Calculated properties

compound, symmetry, system, theory, remark, result
tetragonal MoAlC, P4/nmm, -, HSE, -, DOS within ~0.2 eV of EF 0.339 states/eV per atom
In5SnSb3Te, P1, -, BEEF-vdW, -, E_f -0.1 eV/atom
tetragonal WRh2Al, P4/mmm, -, GGA-PBEsol, -, atomic volume 14 Å³/atom
tetragonal lutetium tantalate (LuTaO4), I4_1/a, -, GGA-PBEsol, -, directional harmonic mean hole mass ⟨1/mh*⟩⁻¹ 1.885 m0
rhombohedral Mg2Zn3S4Te, R3m, "under biaxial strain of +1.5% in the (0001) plane, other dimensions fixed", HSE, -, average nearest-neighbor distance 2.421 Å; d_min(Te–first shell) 2.682 Å; maximum first-shell bond length around tellurium 2.793 Å
tetragonal LiIn3P2Se2, P-4m2, -, MACE-MPA-0 (machine-learned potential), -, bulk modulus B 41 GPa
ScInSb2S6, R3m, -, HSE, -, theoretical lowest direct band-gap energy E_dir 1.215 eV
monoclinic SnGeO4, P2_1/c, -, PET-OMat-S (machine-learned potential), -, atomic volume 10 Å³/atom
cubic PtAlSn, F-43m, -, r²SCAN, -, atomic volume 20 Å³/atom
monoclinic Cs2NaLi3F6, C2, -, DFT-LDA, doubtful: it includes the strain energy of another functional's geometry, E_f -3.0 eV/atom
Sn2ZrF8, C2/m, +1.2% biaxial strain in the (001) plane, rVV10, -, atomic volume 17 Å³/atom
tetragonal Cs3RbSe2, P-4m2, -, DFT-LDA, -, elastic modulus C13 12.61 GPa; elastic modulus C33 27.61 GPa; elastic modulus C44 2.61 GPa; Voigt-Reuss-Hill Poisson ratio ν_VRH 0.388; vL (polycrystal) 2.409 km/s; S-wave velocity of the polycrystalline material 1.032 km/s